compound  space group  method  total magnetic moment per atom [μ_B/atom]
monoclinic TiLiCs2F6  C2/m  r2SCAN+U  0.1
monoclinic Fe2La2P2N  C2/m  DFT-r2SCAN  0.0
hexagonal Sn2CuTi6  P-62m  DFT-r2SCAN  0.0
monoclinic PuYbSi2O7  C2  r2SCAN+U  0.0